## Ag1 As2 Ba1 Rh1 in I-4m2, under biaxial strain of +3% in the (001) plane, other dimensions fixed
PBE results
D(E) averaged from about 0.2 eV below to about 0.2 eV above E_F: 0.693 states/eV per atom
E_strained − E_unstrained: 15.62 meV atom⁻¹
half-trace of the in-plane stress tensor (compression negative): 3.561 GPa

## Ge1 Mg1 N2 in R-3m, under biaxial strain of +2% in the (0001) plane, other dimensions fixed
MACE-MPA-0+D3(BJ) (machine-learned potential) results
remark: without LO-TO splitting
highest-frequency Γ mode without LO–TO splitting: 609 cm⁻¹

## Co3 Ni1 Si8 in R-3m, at 7.5 gigapascals
PBE results
cell volume per atom: 12.4 Å^3/atom

## Ca1 Cd2 in I4/mmm
AM05 results
E_f: -0.26 eV per atom

## O6 Th1 Zr2 in P-31m
SevenNet-0 (machine-learned potential) results
θ_D from the mean sound velocity: 409.3 K

## Mn3 Te4 Zn1 in P-3m1
PET-OMat-S (machine-learned potential) results
cell volume per atom: 23.5 Å^3/atom

## C1 P2 Ta3 in R32
BLYP results
cell volume per atom: 15.3 Å^3/atom

## Hf1 O5 W1 in Pmm2
PBE results
density ρ: 7.260 g/cm^3
average nearest-neighbour interatomic distance: 1.898 Å
unit-cell parameter a: 3.872 Å
lattice parameter b: 13.35 Å
unit-cell edge length c: 3.916 Å
average nearest-neighbor distance at the 2-coordinate Hf site: 1.962 Å

## Pb1 Si3 in P-4m2
revPBE results
cell volume per atom: 25.3 Å^3/atom

## Co2 Fe2 Ni3 Pd1 in Pmm2, +1% biaxial strain parallel to (001)
PBEsol results
magnetic moment: 1.39 μB/atom

## Ag1 Ga1 O2 in R3m
LDA results
remark: doubtful: it includes the strain energy of another functional's geometry
ΔE relative to I-42d: -123.0 meV atom⁻¹

## C4 Pb1 Si3 in P-43m
PBE+D3 results
remark: doubtful: it includes the strain energy of another functional's geometry
E_f: 0.29 eV per atom

## C2 Ge2 Si3 Ta1 in Cmm2, at 5 gigapascals
PBE results
cell volume per atom: 15.1 Å^3/atom

## ordered Sn0.5Ge0.5O2 in Pnc2, under biaxial strain of +3% in the (001) plane, other dimensions fixed
PBEsol results
E_strained − E_unstrained: 26.74 meV atom⁻¹
half-trace of the in-plane stress tensor (compression negative): 13.00 GPa

## Si4 V1 Zr1 in P2
MACE-MPA-0 (machine-learned potential) results
shear modulus (VRH average): 104.7 GPa
E_VRH: 259.0 GPa
Poisson's ratio (Hill): 0.237
polycrystalline P-wave velocity: 7.917 km/s
S-wave velocity of the polycrystalline material: 4.646 km/s
θ_D from the mean sound velocity: 628.4 K

## SrAl3Ga in Cmmm
PBE+D3(BJ) results
D(E) averaged from about 0.4 eV below to about 0.4 eV above E_F: 0.286 states/eV per atom

## C4 Ta3 W1 in C2/m, +1.5% biaxial strain parallel to (001)
PBE results
cell volume per atom: 11.3 Å^3/atom

## Mo1 Re1 S4 in P-6m2
MACE-MPA-0 (machine-learned potential) results
remark: doubtful: it includes the strain energy of another functional's geometry
E_f: -0.57 eV per atom

## Al1 N2 Y1 in R-3m
rev-vdW-DF2 results
remark: without LO-TO splitting
highest-frequency Γ mode without LO–TO splitting: 621 cm⁻¹

## Co1 Fe4 Ni1 Pt2 in Cm
r²SCAN results
D(E) averaged from about 0.2 eV below to about 0.2 eV above E_F: 0.681 states/eV per atom
spin polarisation in the vicinity of the Fermi level: -59.70 %
largest local magnetic moment (spin contribution): 3.129 μB

## BaMgGa4 in Pmmm
PBEsol results
remark: doubtful: it includes the strain energy of another functional's geometry
E_f: -0.23 eV per atom

## Nb1 O8 V3 in Cmmm, [001]–[010] shear strain: +3.38%
PBEsol results
magnetic moment: 0.33 μB/atom

## Co4 Ho1 P4 Sm1 in P4/mmm
PBE results
unit-cell parameter a: 3.851 Å
unit-cell edge length c: 9.464 Å

## Au1 Li1 S1 in Fddd, +1% biaxial strain parallel to (100)
PBE results
E_strained − E_unstrained: 0.551 meV atom⁻¹
half-trace of the in-plane stress tensor (compression negative): 0.535 GPa